First-principles data

ordered Ge0.125Si0.875 (Pm), on the lattice of PbSi7 | r²SCAN | bulk modulus: 65 GPa
Pt3PdGeSi3 (Pm) | rSCAN | density of states within about 0.2 eV of the Fermi level: 0.234 states/eV per atom
ScAlN2 (P4/mmm) | GW (G₀W₀@PBE) | computed smallest direct gap: 1.743 eV
In2GaAl3N6 (Cm) | PET-MAD-S 1.6+D3(BJ) (machine-learned potential) | lowest optical phonon at the zone centre (negative if imaginary): 94.93 cm⁻¹
Ni3PtSi4 (Pm) | GGA-PBEsol | density of states within about 0.2 eV of the Fermi level: 0.278 states/eV per atom
AlBNP (P-6m2) | PBE+D3 | computed band gap: 0.76 eV
KYHf2O6 (I-42m) | GGA-PBEsol | density: 7.421 g/cm³ | lattice constant a: 5.592 Å
AlP5N6 (P-6m2) | DFT-LDA | density of states within about 0.4 eV of the Fermi level: 0.288 states/eV per atom
ordered Ge0.2Si0.8C (P3m1) | PET-OMat-S (machine-learned potential) | energy of formation: -0.12 eV per atom
AlB2-type YB2, +0.8% biaxial strain in the (0001) plane | GGA-PBE | density of states within about 0.2 eV of the Fermi level: 0.318 states/eV per atom | mean Fermi velocity: 6.048 10⁵ m/s | energy relative to the unstrained cell: 1.611 meV/atom | mean in-plane stress, positive in tension: 3.050 GPa
CuAu-type In0.5Ga0.5As, +1% uniaxial strain along [110] | HSE03 (remark: doubtful: it includes the strain energy of another functional's geometry) | energy relative to the unstrained cell: -0.384 meV/atom
B3PSb2 (P3m1) | r²SCAN | volume: 15.9 Å³ per atom
Si3As4 (P-43m) | DFT-LDA | bulk modulus: 64 GPa
ordered Ga0.5Al0.5Sb (P3m1) | PET-OMAD-S (machine-learned potential) | volume: 28.8 Å³ per atom
Zn3SiO5 (P4/nmm), -1% biaxial strain in the (001) plane | DFT-LDA | computed band gap: 1.88 eV
SnAs (R3m), on the lattice of BiAs | MACE-MPA-0 (machine-learned potential) (remark: doubtful: it relaxed to a cell whose proportions differ from the given one's by over 8%; without LO-TO splitting) | top optical phonon: 146 cm⁻¹
CoCrO3 (R32) | GGA-PBE | computed band gap: 0.79 eV
BiS2 (C2/m) | MACE-MPA-0+D3(BJ) (machine-learned potential) | volume: 23.1 Å³ per atom
GeSiCSn (R3m), -2% biaxial strain in the (0001) plane | PET-OMat-S (machine-learned potential) | volume: 18.4 Å³ per atom
cubic perovskite KNbO3 | rev-vdW-DF2 (remark: doubtful) | hole mass (harmonic mean over directions): 1.482 m_e
CdMnCl4, atomically thin sheet, +2.4% biaxial strain in its plane | MACE-MPA-0 (machine-learned potential) | energy relative to the unstrained cell: 6.307 meV/atom | mean in-plane stress, positive in tension: 0.933 N/m
AgCu2Sn (Pm) | PBE+D3(BJ) | density of states within about 0.2 eV of the Fermi level: 0.265 states/eV per atom
TiMo (Cmmm) | CHGNet 0.3.0 (machine-learned potential) | volume: 16.1 Å³ per atom
AlN, atomically thin sheet | DFT-LDA | computed band gap: 2.99 eV